First-principles data

Formula & Symmetry & System & Method & Result \\
\hline
GaTlHf$_{6}$N & F$\bar{4}$3m & - & LAK & density of states within about 0.2 eV of the Fermi energy 0.780 states/eV per atom \\
Sn$_{3}$Fe$_{2}$V & Cmmm & - & r2SCAN & density of states within about 0.2 eV of the Fermi energy 0.546 states/eV per atom; spin polarisation near the Fermi level 0.15 %; maximum site-projected spin moment 2.600 Bohr magnetons \\
Ga$_{3}$Ag$_{4}$InSr$_{2}$ & P$\bar{4}$m2 & - & r2SCAN & density of states within about 0.2 eV of the Fermi energy 0.439 states/eV per atom \\
Pd3SeS5 & R3 & on the lattice of Pt3SeS5 & WC & density of states within about 0.2 eV of the Fermi energy 0.289 states/eV per atom \\
CuRu$_{2}$Nb & P4/mmm & in the unit cell of NbRu$_{2}$Pt & LAK & density of states within about 0.2 eV of the Fermi energy 0.902 states/eV per atom; mean Fermi speed 3.614 10⁵ m/s \\
ZrHf$_{2}$O & Cc & - & LDA & density of states within about 0.2 eV of the Fermi energy 0.374 states/eV per atom \\
Al$_{2}$Hf$_{5}$N$_{3}$ & R$\bar{3}$m & uniaxial [11$\bar{2}$0] strain of +1% & r2SCAN & density of states within about 0.2 eV of the Fermi energy 0.316 states/eV per atom; E$_{strained}$ − E$_{unstrained}$ 1.403 meV/atom; uniaxial stress (+ tensile, − compressive) 3.052 GPa \\
SbSe & Imm2 & - & LDA & density of states within about 0.2 eV of the Fermi energy 0.070 states/eV per atom \\